Computed values

## Sn₃Si₅ in I-42m, tetragonal
rVV10 results
average DOS within approximately ±0.4 eV of the Fermi level: 0.420 states/eV per atom

## pyrite-type RhTe₂, iodine-on-tellurium substitution (I_Te), 1 out of 16
GGA-PBEsol results
average DOS within approximately ±0.4 eV of the Fermi level: 0.616 states/eV per atom

## LiHg₃ in P6₃/mmc, hexagonal, cadmium-on-lithium substitution (Cd_Li), biaxial ε∥ = +1.2% on (0001), doping level 1/6
GGA-PBEsol results
average DOS within approximately ±0.4 eV of the Fermi level: 0.282 states/eV per atom

## 3R-NbS₂ in R3m, rhombohedral, chlorine-on-sulfur substitution (Cl_S) (site 1 of 2), x_Cl = 12.5%
PBE+D3(BJ) results
average DOS within approximately ±0.4 eV of the Fermi level: 0.513 states/eV per atom

## B2 CoAl in Pm-3m, cubic
GGA-PBE results
average DOS within approximately ±0.4 eV of the Fermi level: 0.422 states/eV per atom

## Ti₂GaAs₃ in P-6m2, hexagonal, phosphorus-on-arsenic substitution (P_As) (next to 3 Ga and 3 Ti), 1 out of 12
GGA-PBEsol results
average DOS within approximately ±0.4 eV of the Fermi level: 0.588 states/eV per atom

## Ta₃NbC₄ in Cmmm, orthorhombic, molybdenum-on-tantalum substitution (Mo_Ta) (site 2 of 2), 1 out of 12
r²SCAN results
average DOS within approximately ±0.4 eV of the Fermi level: 0.316 states/eV per atom

## HgGeSb₂ in R3m, rhombohedral
LDA results
average DOS within approximately ±0.4 eV of the Fermi level: 0.328 states/eV per atom

## WMoC₂ in Pmm2, orthorhombic, neutral tungsten vacancy (V_W), supercell of 32 atoms
WC results
average DOS within approximately ±0.4 eV of the Fermi level: 0.310 states/eV per atom

## PbRe2O6 in R-3m, Bi substituting for Re, 1 in 6
GGA-PBE results
average DOS within approximately ±0.4 eV of the Fermi level: 0.347 states/eV per atom

## CSi₇ in R3m, rhombohedral
PW91 results
average DOS within approximately ±0.4 eV of the Fermi level: 0.082 states/eV per atom

## Ga₂PSb in P3m1, trigonal
GGA-PBEsol results
average DOS within approximately ±0.4 eV of the Fermi level: 0.080 states/eV per atom

## SnGe in Pmma, orthorhombic, indium-on-tin substitution (In_Sn), x_In = 25%
vdW-DF-cx results
average DOS within approximately ±0.4 eV of the Fermi level: 0.175 states/eV per atom

## Ag3Au2InSn2 in Pm
LAK results
average DOS within approximately ±0.4 eV of the Fermi level: 0.344 states/eV per atom

## TiSiGe in P2/c, monoclinic, neutral silicon vacancy (V_Si), supercell of 24 atoms
r²SCAN results
average DOS within approximately ±0.4 eV of the Fermi level: 0.476 states/eV per atom

## pyrite-type PtSb₂, cobalt-on-platinum substitution (Co_Pt), 1 out of 8
GGA-PBEsol results
average DOS within approximately ±0.4 eV of the Fermi level: 0.286 states/eV per atom

## Ga₃AlAs₂Bi₂ in Pm, monoclinic, silicon-on-gallium substitution (Si_Ga) (site 3 of 3), x_Si = 16.7%
r²SCAN results
average DOS within approximately ±0.4 eV of the Fermi level: 0.155 states/eV per atom

## rock-salt InN in Fm-3m
optB88-vdW results
average DOS within approximately ±0.4 eV of the Fermi level: 0.029 states/eV per atom

## Pt₄GeSi in C2/m, monoclinic, neutral germanium-on-silicon antisite (Ge_Si), supercell of 24 atoms
r²SCAN results
average DOS within approximately ±0.4 eV of the Fermi level: 0.245 states/eV per atom

## TiNbCuAl5 in P4/mmm
GGA-PBEsol results
average DOS within approximately ±0.4 eV of the Fermi level: 0.706 states/eV per atom

## HfTiN in Cmmm, orthorhombic, neutral nitrogen vacancy (V_N) (next to 4 Hf and 2 Ti), supercell of 24 atoms
GGA-PBE results
average DOS within approximately ±0.4 eV of the Fermi level: 0.567 states/eV per atom

## Pt₂SSe₃ in P3m1, trigonal, chlorine-on-sulfur substitution (Cl_S), 1 out of 4
LDA results
average DOS within approximately ±0.4 eV of the Fermi level: 0.311 states/eV per atom

## NbW₃S₇Se in P3m1, trigonal
PBE+D3(BJ) results
average DOS within approximately ±0.4 eV of the Fermi level: 0.190 states/eV per atom

## CoWP in Pnma, orthorhombic, nickel-on-cobalt substitution (Ni_Co), 1 out of 8
r²SCAN results
average DOS within approximately ±0.4 eV of the Fermi level: 0.586 states/eV per atom